Calculated properties

| compound | symmetry | case | theory | remark | result | observed |
|---|---|---|---|---|---|---|
| rhombohedral AgCTaTi | R3m | - | PET-MAD-S 1.6 (machine-learned potential) | - | lowest zone-centre optic mode frequency (negative when imaginary) 67.70 1/cm | - |
| orthorhombic Ca3MgO4 | Cmmm | +0.8% [001] uniaxial strain | r2SCAN | - | lowest zone-centre optic mode frequency (negative when imaginary) 122.1 1/cm; mean electronic dielectric constant ε∞ 3.478; mean long-wavelength refractive index 1.865 | - |
| orthorhombic Mg4SnTe5 | Immm | - | PBEsol | - | lowest zone-centre optic mode frequency (negative when imaginary) 48.64 1/cm | - |
| rhombohedral CaFHO | R3m | +0.8% biaxial strain parallel to (0001) | r2SCAN+D4 | - | lowest zone-centre optic mode frequency (negative when imaginary) 241.6 1/cm; mean electronic dielectric constant ε∞ 2.176; mean long-wavelength refractive index 1.475; extraordinary minus ordinary refractive index -0.056 | - |
| orthorhombic GeS2 | Fdd2 | shear strain of +4.5% between the [001] and [010] directions | PBEsol | - | lowest zone-centre optic mode frequency (negative when imaginary) 27.71 1/cm; mean electronic dielectric constant ε∞ 4.755; mean long-wavelength refractive index 2.180 | unstrained GeS2 (orthorhombic, Fdd2): refractive index = 2.25 (single crystal, least principal value, yellow light) |
| orthorhombic InS3Sb | Cmc21 | +2.4% [010] uniaxial strain | HSE06+D3(BJ) | - | lowest zone-centre optic mode frequency (negative when imaginary) 33.28 1/cm | - |
| tetragonal CuIn2PSe2 | I-4m2 | under 8 GPa | r2SCAN | doubtful | lowest zone-centre optic mode frequency (negative when imaginary) 34.34 1/cm | - |
| CuZn3Te4 | P-43m | +2% biaxial strain in the (110) plane, other dimensions held | PBEsol | - | lowest zone-centre optic mode frequency (negative when imaginary) 57.75 1/cm | - |
| LaCuAl6 | P4/mmm | - | PET-MAD-S 1.6 (machine-learned potential) | - | lowest zone-centre optic mode frequency (negative when imaginary) 96.50 1/cm | - |
| cubic AlHfIrSr | F-43m | - | r2SCAN | - | lowest zone-centre optic mode frequency (negative when imaginary) 109.4 1/cm | - |
| tetragonal GeMgN2 | I-42d | under 9 GPa | PET-OMat-S (machine-learned potential) | - | lowest zone-centre optic mode frequency (negative when imaginary) 250.8 1/cm; mean phonon thermal conductivity κph at a temperature of 300 K 61.89 W/(m·K); κ_lat ⊥ c at 300 K 60.75 W/(m·K); κL,c(300 K) 64.17 W/(m·K); mean κ_lat of the monoisotopic crystal at T = 300 K 68.78 W/(m·K) | - |
| half-Heusler AsCoTi | - | under 4 GPa | PBEsol | - | lowest zone-centre optic mode frequency (negative when imaginary) 268.2 1/cm | - |